DFT results

hybrid DFT (HSE06) run on Al₂Nb₂Ti₃C₃ (R3m), neutral vacancy on the carbon sublattice (site 2 of 3), 40-atom supercell, referenced to the pure elements (remark: doubtful: it includes the strain energy of another functional's geometry) finished: E_form = 2.63 eV
DFT (PBEsol) run on GeSi₅ (R3), neutral vacancy on the germanium sublattice (site 1 of 2), Si-rich environment, 48 atoms per supercell (remark: doubtful) finished: E_form = 3.33 eV
hybrid DFT (HSE06) run on Ga₇PdY₂ (P4mm), neutral vacancy on the gallium sublattice (site 5 of 5), 30-atom supercell, referenced to the pure elements (remark: doubtful: it includes the strain energy of another functional's geometry) finished: E_form = -0.12 eV
DFT (PBEsol) run on BaPtGa3 (I4mm), neutral Ga vacancy (4-fold site), 25-atom cell, from the pure elements finished: E_form = 1.51 eV
AM05 run on Ti3CoPd2 (P4/mmm), neutral Pd vacancy, 24-atom cell, from the pure elements (remark: doubtful: it includes the strain energy of another functional's geometry) finished: E_form = 2.79 eV
DFT (r2SCAN) run on Hf3Zr3Nb2N8 (C2/m), neutral Nb vacancy, 48-atom cell, from the pure elements finished: E_form = 0.47 eV
r2SCAN+rVV10 run on Mg6YAg4 (P-6m2), neutral Ag vacancy (9-fold site), 33-atom cell, from the pure elements (remark: doubtful: it includes the strain energy of another functional's geometry) finished: E_form = 0.52 eV
GAM run on AgIn2Sn2 (I4mm), neutral In vacancy (next to 4 Ag, 4 In and 4 Sn), 25-atom cell, from the pure elements (remark: doubtful: it includes the strain energy of another functional's geometry) finished: E_form = 0.85 eV